Computed values

Compound  Space group  System  Theory  Remark  Result
LiNi2Cu9  P-3m1  -  SevenNet-l3i5 (machine-learned potential)  -  Voigt–Reuss–Hill shear modulus 47.75 GPa; Young's modulus E in the Hill approximation 128.1 GPa; maximum zone-centre vibrational frequency of the computational cell 473.9 cm^-1; excess enthalpy over a mechanical mixture of Pm-3m LiCu3 and Pm-3m NiCu3 -17.46 meV per atom; Hill-averaged Poisson ratio 0.341; longitudinal acoustic velocity (polycrystalline average) 4.882 km/s
Ti4NiAg  No. 123  -  GGA-PBEsol  -  elastic constant C33 168.2 GPa; elastic constant C44 85.32 GPa; Hill-averaged Poisson ratio 0.314; longitudinal acoustic velocity (polycrystalline average) 5.810 km/s; transverse sound velocity v_t of the polycrystalline aggregate 3.026 km/s; θ_D^el 405.4 K
2H-BaNiO3  -  -  HSE  -  theoretical widest band gap in the vicinity of the Fermi level 3.138 eV; theoretical HOMO-LUMO gap 3.138 eV
LaInAl  No. 187  -  PET-OMat-S (machine-learned potential)  -  E_form -0.47 eV/atom
YAu8Al2  No. 12  -  r²SCAN  -  average DOS within approximately ±0.4 eV of the Fermi level 0.270 states/eV per atom
PtPd2Te3Se3  No. 146  2D sheet, 2-layer slab  DFT-LDA  doubtful  work function 4.53 eV
ordered Sn0.25Ge0.75Se2  No. 5  P-on-Se substitution (site 4 of 4), on 1 of 24 sublattice sites  r²SCAN  -  cell length a 8.431 Å; unit-cell edge length b 9.785 Å; cell length c 8.451 Å; average distance from the impurity site to the 2 nearest atoms 2.426 Å; relative change in volume per atom -1.031 %
FePt2Ni  No. 123  Ge-on-Ni substitution, on 1 of 8 sublattice sites  PET-OMat-S (machine-learned potential)  -  substitutional energy -0.07 eV
La2WN4  No. 70  (001) face, d_slab = 6.6 Å  HSE  -  E_vac − E_CBM 3.30 eV
SrMgRh2Ge2  No. 99  -  GGA-PBEsol  -  average DOS within approximately ±0.4 eV of the Fermi level 0.404 states/eV per atom
Co2Se3  -  (0001)-oriented slab, t ≈ 10 Å, outermost Co atoms replaced with Mn  r²SCAN  doubtful: the cells may differ in a second way, such as a distortion that only some of them made, so their differences needn't come from the stated change  work function 5.39 eV
ordered Ga0.2Al0.8As0.8Sb0.2  No. 8  -  HSE  -  cell length a 7.069 Å; unit-cell edge length b 4.082 Å; cell length c 16.86 Å; ρ 4.129 g cm⁻³; mean nearest-neighbor separation 2.475 Å; Ga–neighbour distance averaged over the 4 closest atoms 2.483 Å
Ca4Ta4SO13  Pmm2  middle pair  HSE  -  theoretical widest band gap in the vicinity of the Fermi level 2.508 eV; theoretical HOMO-LUMO gap 2.508 eV; binding energy E_b of the defect pair (negative for attraction) -2.258 eV
La2Mn2CGe2  C2/m  (010) surface, 6.1 Å film  GGA-PBEsol  -  average DOS within approximately ±0.2 eV of the Fermi level 0.748 states/eV per atom; DOS spin polarization near E_F 1.26 %; highest spin moment of any atom 2.158 μB
monoclinic GaTe  C2/m  Hg substituting for Ga (site 1 of 3), 1 in 18  PBEsol+D3(BJ)  doubtful  cell spin magnetic moment 0.191 μB; highest spin moment of any atom 0.017 μB
ZnHfN2  No. 166  (11-20) face, d_slab = 8.3 Å  r²SCAN  -  ionization potential 4.34 eV
NbSnS3Se  No. 156  Pb-on-Sn substitution (next to 6 S), on 1 of 6 sublattice sites  optB88-vdW  -  average DOS within approximately ±0.4 eV of the Fermi level 0.381 states/eV per atom
chalcopyrite AgGaTe2  -  Pt-on-Ag substitution, on 1 of 10 sublattice sites  BEEF-vdW  -  theoretical HOMO-LUMO gap 0.000 eV
CaLaCuTe3  No. 63  neutral Ca vacancy, 36 atoms per supercell, pure elements as reference  GGA-PBEsol  -  formation enthalpy 4.22 eV
Hf2Au3  No. 129  (001) face, d_slab = 14.9 Å  r²SCAN  -  average DOS within approximately ±0.2 eV of the Fermi level 1.046 states/eV per atom
Ca5Pd2  No. 2  Zr-on-Ca substitution (4-fold site), on 1 of 20 sublattice sites  optB88-vdW  doubtful: it includes the strain energy of another functional's geometry  substitutional energy 0.97 eV
RhAgTe4  No. 10  -  HSE  -  average DOS within approximately ±0.4 eV of the Fermi level 0.261 states/eV per atom
Mn3Ge  No. 221  Pt-on-Ge substitution, on 1 of 8 sublattice sites  HSE  -  average DOS within approximately ±0.4 eV of the Fermi level 0.406 states/eV per atom; DOS spin polarization near E_F -40.18 %; cell spin magnetic moment 79.25 μB; highest spin moment of any atom 3.502 μB
Sr2CuO2F2  Fmmm  -  HSE  -  average DOS within approximately ±0.4 eV of the Fermi level 0.085 states/eV per atom
AgCuPS4  I-4  -  DFT-LDA  -  average DOS within approximately ±0.4 eV of the Fermi level 0.543 states/eV per atom
Y2AuAg3  P4mm  Sr substituting for Y (next to 6 Ag and 4 Au), 1 in 8  OFR2  -  average DOS within approximately ±0.4 eV of the Fermi level 0.384 states/eV per atom
CsKLi2Cd2O4  Cm  -  GGA-PBEsol  -  theoretical E_g 1.40 eV
ordered YSc1.5Al0.5N3  No. 5  neutral Al vacancy, 48 atoms per supercell, pure elements as reference  SevenNet-0 (machine-learned potential)  -  formation enthalpy 4.41 eV
YAu  -  (100)-oriented slab, t ≈ 11 Å, outermost Au atoms replaced with Ag  HSE  -  theoretical E_g 0.00 eV
Fe4Pt4Ni5  No. 2  neutral Pt antisite on the Fe site, 26 atoms per supercell, pure elements as reference  DFT-LDA  doubtful: it includes the strain energy of another functional's geometry  formation enthalpy -0.22 eV
ScZrZn2  No. 123  (110) face, d_slab = 9.2 Å  r²SCAN+SOC  -  surface energy γ 1.55 J/m²
Pd2Au2AgCu2  No. 12  (001) face, d_slab = 17.7 Å  GGA-PBEsol  -  average DOS within approximately ±0.2 eV of the Fermi level 0.312 states/eV per atom